Calculated properties

rhombohedral Mn2K3O8 (#166), neutral O vacancy defect (2-fold site), supercell of 26 atoms by PBEsol => density of states N(E) averaged over approximately E_F ± 0.4 eV 0.473 states/eV per atom, spin polarization near E_F 68.03 %, net spin magnetic moment per cell 4 Bohr magnetons, highest spin moment of any atom 1.637 Bohr magnetons
trigonal ordered ZnS0.125Se0.875 (#156) by r2SCANh => calculated widest DOS gap near the Fermi level E_F 2.549 eV, calculated ε(lowest unoccupied) − ε(highest occupied) 2.549 eV
rhombohedral Zn3Be2Se5 (#160), (11-20) surface, 5.8 Å slab by PBEsol => E_vac − E_CBM 4.03 eV
rhombohedral Cu2Pt7Ba3 (#166) by HSE12s => density of states N(E) averaged over approximately E_F ± 0.4 eV 0.259 states/eV per atom
monoclinic ordered Cd0.75Hg0.25Se0.25Te0.75 (#8), (010) surface, 11.3 Å slab by PBEsol => E_vac − E_CBM 4.32 eV
monoclinic ordered HfS0.5Se1.5 (#11) by rVV10 => V/N 25.1 Å^3/atom
hexagonal SnCu2Zr (#194), (10-10) surface, 3.7 Å slab by PBEsol => specific surface energy 1.90 J m⁻²
MgCdZn2Te4 (P3m1) by r2SCAN+rVV10 => directional harmonic mean hole mass ⟨1/m_h*⟩⁻¹ 0.318 mₑ
orthorhombic Mo6W5Ta (#71), neutral Mo vacancy defect (next to 2 Ta and 6 W), relative to the pure elements, supercell of 24 atoms by r2SCAN => formation enthalpy 3.64 eV
Ti7Rh (Immm), (100) surface, 6.1 Å film by HSE06 (remark: doubtful: it includes the strain energy of another functional's geometry) => specific surface energy 2.13 J m⁻²
orthorhombic distrontium cuprate (Sr2CuO3) (#71) by r2SCAN+D3(BJ) => density of states N(E) averaged over approximately E_F ± 0.4 eV 0.125 states/eV per atom
monoclinic NiIrCa (#12), neutral Ir-on-Ni antisite, relative to the pure elements, supercell of 36 atoms by PBEsol => formation enthalpy -0.30 eV
rock-salt lead selenide (#225), Mo substitutional on Pb, 1 of 16 replaced by DD-PBE0 => net spin magnetic moment per cell 4 Bohr magnetons, highest spin moment of any atom 2.209 Bohr magnetons
trigonal ordered TaWS0.5Se3.5 (#156), neutral Ta vacancy defect (site 2 of 2), supercell of 48 atoms by LDA => density of states N(E) averaged over approximately E_F ± 0.4 eV 0.315 states/eV per atom
tetragonal AuZr8 (#139), (001) surface, 6.3 Å slab by EAM (force field) => specific surface energy 1.29 J m⁻²
MnZn6Ga6 (C2/m) by r2SCAN (remark: doubtful: the cell and its end members may not have kept one structure) => alloy formation enthalpy from the Im-3 parent compounds MnGa12 and MnZn12 -12.19 meV/atom
hexagonal NiTa3S6 (#182) by r2SCAN => density of states N(E) averaged over approximately E_F ± 0.4 eV 0.358 states/eV per atom, spin polarization near E_F 7.66 %, highest spin moment of any atom 1.173 Bohr magnetons
orthorhombic barium orthosilicate, H substitutional on O (site 2 of 3), 1 of 16 replaced by HSE06 => unit cell dimension a 7.521 Å, b lattice parameter 5.809 Å, lattice constant c 10.47 Å, average distance from the dopant site to its nearest neighbor 1.532 Å, ΔV/V (per-atom volumes) 1.943 %
tetragonal Ga2NiRh4Mn (#123), Fe substitutional on Ni, 1 of 4 replaced by r2SCAN => unit cell dimension a 4.231 Å, lattice constant c 5.982 Å, average of the 8 shortest interatomic distances from the doping site 2.576 Å, ΔV/V (per-atom volumes) 0.325 %
monoclinic PdTeO3 (#12) by r2SCAN+rVV10 => formation energy per atom -0.84 eV per atom
trigonal OsSr2O6 (#147), neutral O vacancy defect, supercell of 27 atoms by r2SCAN => average outward displacement of the defect's nearest neighbors 0.199 Å, largest displacement magnitude among host-lattice atoms 0.888 Å
tetragonal Zn5Pd2Ir (#139) by HSE06 => calculated electronic band gap 0.00 eV
Ta2WB6 (R-3m) by MACE-MPA-0 (machine-learned potential) => V/N 9.1 Å^3/atom
LiSr2Fe2N3 (C2/c), neutral Sr vacancy, 32-atom cell by PBEsol+DMFT => highest long-lived on-site d-electron moment in the paramagnetic (PM) phase 2.273 Bohr magnetons, max. instantaneous d moment 2.624 Bohr magnetons
tetragonal PbAu2Y2 (#136), (100) surface, 7.9 Å slab by r2SCAN => density of states N(E) averaged over approximately E_F ± 0.4 eV 0.592 states/eV per atom
tetragonal CoCeGeH (#129) by LDA => density of states N(E) averaged over approximately E_F ± 0.2 eV 1.852 states/eV per atom
orthorhombic Ge8SiC (#44), As substitutional on Si, 1 of 5 replaced by HISS => density of states N(E) averaged over approximately E_F ± 0.4 eV 0.099 states/eV per atom
rhombohedral Zn4RbP3 (#166), neutral Zn vacancy defect (4-fold site), supercell of 32 atoms by PBEsol => calculated widest DOS gap near the Fermi level E_F 0.367 eV, calculated ε(lowest unoccupied) − ε(highest occupied) 0.000 eV
Ba4GaO (Pmn21) by LDA => calculated electronic band gap 0.00 eV
monoclinic Al3Cu7Ca2 (#10), In substitutional on Al (next to 2 Al and 6 Cu), 1 of 6 replaced by r2SCAN => unit cell dimension a 5.249 Å, b lattice parameter 4.097 Å, lattice constant c 8.952 Å, average of the 8 shortest interatomic distances from the doping site 2.705 Å, ΔV/V (per-atom volumes) 2.055 %
Zn8Se3Te5 (P3m1), Cl substituting for Te (site 5 of 5), 1 in 15 by r2SCAN (remark: doubtful) => substitutional energy 0.54 eV
triclinic BiSb2GaTe6 (#1), neutral Te-on-Sb antisite (site 2 of 2), relative to the pure elements, supercell of 30 atoms by HSE06+D3(BJ) (remark: doubtful: it includes the strain energy of another functional's geometry) => formation enthalpy 0.89 eV